Simulation summary

## oxygen atom transfer between Co(CO)3 and N2O to give CoO(CO)3 and N2 in the gas phase
ωB97X-D3(BJ) results
remark: spin-contaminated
transition-state entropy at 298 K and 1 bar (relative to the separated reactants, doublet path, step 1 of 2): -120.8 J/(mol K)
zero-point contribution to the transition-state enthalpy (relative to the separated reactants, doublet path, step 1 of 2): -8.6 kJ/mol

## gaseous MoH2F, name: fluorodihydridomolybdenum
ωB97X-D3(BJ) results
zero-point vibrational energy (ZPVE): 0.366 eV

## gaseous Ru(CO)5⁺, doublet, cation of: pentacarbonylruthenium
ωB97X-D3(BJ) results
distance from the Ru centre to the nearest ligand C atom: 1.989 Å
center-to-ligand d_max(Ru–C): 1.995 Å
θ_min(C–Ru–C): 89 deg
∠(C–Ru–C)_max: 169 deg

## the reaction MoO2* → MoO* + O* on Mo(111)
rev-vdW-DF2 results
remark: this method missed its lab check
activation energy from the adsorbed reactant: 1.13 eV

## SiHF3 adsorbed on Rh(111)
optB88-vdW//rev-vdW-DF2 results
remark: the same calculation in rev-vdW-DF2 missed its lab check; some starts fell apart, so it may be short-lived
ΔE_ads (negative for stable adsorption): -0.30 eV
formation energy relative to HF(g), SiH4(g) and H2(g): -4.37 eV

## zinc blende AlN co-doped with 4.17% Mg and 4.17% Sn on the cation sites, unstressed, disorder represented by a single Al44Mg2Sn2N48 quasirandom cell
r2SCAN+rVV10 results
effective coordination of Al atoms: 4.0
average bond length lav of Al: 1.893 Å
effective coordination of Sn atoms: 4.0
average bond length lav of Sn: 2.043 Å
effective coordination of Mg atoms: 4.0
average bond length lav of Mg: 2.032 Å

## zinc blende Al0.67Sc0.33N with Gd on 8.33% of the cation sites, stress-free, one quasi-random Al28Sc16Gd4N48 cell
r2SCAN+rVV10 results
effective coordination of Al atoms: 4.0
average bond length lav of Al: 1.920 Å
effective coordination of Sc atoms: 4.0
average bond length lav of Sc: 2.081 Å
effective coordination of Gd atoms: 4.0
average bond length lav of Gd: 2.235 Å

## dangling O bond (O bonded to only one Al) near the amorphous Al2O3/single-layer WSe2 interface, at a depth of 1.2 Å in amorphous Al2O3 from interface 2
HISS results
remark: one site in one model; one charge is only metastable; the glass itself may hold the carrier; not converged with the cell's size; the same calculation in HSE06 missed its lab check
defect level (+1/0) above the valence band edge of monolayer WSe2: -0.80 eV

## Ru(0001)/a-SiO2/Ru(0001) (+1.1 O/nm²), Si atom (bonded to 3 O at 1.62 to 1.67 Å and 1 Si at 2.49 Å; 1.3 Å from the defect's centre; 2.9 Å into the amorphous SiO2 from the electrode's outer plane) at an O vacancy (3.8 Å into the amorphous SiO2 from the electrode's outer plane) in a stack
LAK ΔSCF on r2SCAN geometries results
remark: atoms' shifts narrowly missed their lab check; one small model of the interface; the oxide's binding energies are probably too high
silicon 2p photoelectron binding energy Eb below the Fermi level, calibrated to one experimental reference line: 101.67 eV

## loss of Cl⁻ from MgCl(SH) on gas-phase electron attachment to leave neutral Mg(SH)
CCSD(T)//ωB97X-D3(BJ) results
remark: not checked against measurements
thermochemical onset at 0 K: 1.26 eV

## Bi single atom + V_S(top) + V_S(bottom), same column, in free-standing 1H-NbS2 monolayer
RPBE on rev-vdW-DF2 geometries results
remark: not checked against measurements
out-of-plane migration barrier through the layer from the landing site: 2.37 eV

## bare Si(001)-2×1 surface, reaction GeH2(g) → GeH2* (addition to dangling bonds; the Ge atom bridges the two sites) at neighbouring atoms of two dimers in one row (bare Ge and bare Ge), 2.36 nm² surface cell
rev-vdW-DF2//r2SCAN+rVV10 results
remark: not checked against measurements; a state with two lone dangling bonds may have a lower, spin-polarized form
E(product) − E(separated reactants): -2.09 eV

## gaseous Ti(OMe)3(SMe), name: (methanethiolato)trimethoxotitanium
binary-encounter-Bethe (BEB) theory on Hartree-Fock orbitals with an ωB97M-V threshold results
remark: not checked against measurements; Hartree-Fock's electronic state may differ from DFT's
Maxwellian EII rate coefficient at kT_e = 2 eV: 6.7e-16 m³/s
Maxwellian EII rate coefficient at kT_e = 3 eV: 4.7e-15 m³/s
Maxwellian EII rate coefficient at kT_e = 5 eV: 2.8e-14 m³/s
Maxwellian EII rate coefficient at kT_e = 10 eV: 1.5e-13 m³/s

## Ni-Al compound Ni2Al3 (P-3m1), Ni_Al-V_Al pair
RPBE results
remark: not checked against measurements; its lowest form is Ni vacancy plus 2 × Ni on Al's site
association energy (positive means attraction) for Ni vacancy and 2 × Ni on Al's site: 0.65 eV

## TiHCl2 → TiCl2 + H (gas phase)
CCSD(T)//ωB97X-D3(BJ) results
remark: not checked against measurements
bond strength (BDE, 0 K): 2.51 eV

## the reaction CoCp(CO)2* → Co(cyclo[CCHCHCHCH])(CO)2* + H* on Co/Si-terminated CoSi(100)
optB88-vdW//rev-vdW-DF2 results
remark: the same calculation in rev-vdW-DF2 missed its lab check
activation energy from the adsorbed reactant: 0.24 eV
ETS relative to the gas-phase reactant: -2.03 eV

## bare Cu(111), inhibitor layer of 2,2,6,6-tetramethyl-3,5-heptanedione (enol) (bound by Hthd → C11H19O2* + ½ H2), 1.48 nm² cell, 0.7 molecules per nm²
r2SCAN+rVV10 results
A_vdW/A_surface, with A_vdW the area covered by the molecules' van der Waals spheres: 0.37
diameter of the widest gap between adsorbed molecules: 7.9 Å
average elevation of the molecules' outermost atoms above the surface: 5.7 Å

## non-crystalline In–Ga–Zn oxide with [In]:[Ga]:[Zn] = 2:1:2, O atom (neighbours Zn at 1.96 Å (which has 4 O), In at 2.08 Å (5 O), In at 2.09 Å (6 O); 3.01 Å from the defect) at an O vacancy (charge 0; the missing O was bonded to 1 In and 2 Ga; nearest metals Ga at 1.6 Å, Ga at 1.6 Å, In at 2.7 Å, Ga at 3.2 Å and Zn at 3.3 Å)
r2SCAN meta-GGA results
remark: such values missed their lab check; a learned potential made the glass
NQCC C_Q for ¹⁷O: 4.99 MHz
ηQ: 0.35

## aqueous conversion of [Ru(C2H7NO)(H2O)4]³⁺ (octahedral, doublet, ligand bound by 1 alcohol OH and 1 amine N, protonated at coordinated alcohol O) to [Ru(C2H7NO)(H2O)5]³⁺ (octahedral, doublet, ligand bound by 1 amine N, protonated at alcohol O), balanced by liquid water; ligand, in any protonation state: ethanolamine
PBE0-D3(BJ)/SMD//B3LYP-D4 with no outer waters results
remark: not checked against measurements
ΔG° at 25 °C: 11.9 kJ mol⁻¹

## monoclinic (P21/c) Hf0.5Zr0.5O2 with Yb on 12.5% of the cation sites and compensating vacancies on 3.12% of the O sites, stress-free, one quasi-random Hf14Zr14Yb4O62 cell
r2SCAN+rVV10 results
effective coordination of O atoms: 3.4
average bond length lav of O: 2.138 Å

## PtSi (Pnma), antisite disorder, long-range order parameter 0.90, where 1 is ordered and 0 random, atoms at rest, averaged over directions
LDA + Kubo-Greenwood on PBEsol geometries results
remark: not checked against measurements; the perfect host distorts too; part may come from the host's own distortion
ρ_res: 121 μΩ cm

## a free-standing (101) film of 8 cation layers cut from polar orthorhombic (Pca21) Hf0.5Zr0.5O2, polar axis c, Hf and Zr in alternate planes, with 1 × (F⁻ added on the positive face and O replaced by F on the negative face) per 37 Å² cell
one-shot HSE06 on r2SCAN+rVV10 orbitals and geometries results
remark: not checked against measurements
surface formation energy (mean of both faces, relative to the crystal and free HF and H2O at 0 K): 0.97 J/m2
total energy referenced to the monoclinic (P21/c) bulk crystal and isolated HF and H2O at T = 0 K: 343.8 meV per cation
energy of the uncleaved crystal above the bulk monoclinic phase (space group P21/c): 66.1 meV per cation
formation energy per surface charge pair from the bare film and HF, with H2O as byproduct (negative values are favorable): -3.841 eV
IP − IP_bare (each from the bulk valence band edge and averaged over both faces): 0.62 eV

## the gas-phase dissociative ionization e⁻ + MoO2I2 → MoOI2⁺ + O + 2 e⁻
CCSD(T)//ωB97X-D3(BJ) results
remark: not checked against measurements; some of this molecule's thresholds have a large triples correction
thermochemical onset at 0 K: 14.66 eV

## monoclinic P21/c HfO2 doped with 6.25% Ti on the cation sites, unstressed, disorder represented by a single Hf30Ti2O64 quasirandom cell
r2SCAN+rVV10 results
density: 9.895 g/cm3
effective polar phonon wavenumber: 340 cm-1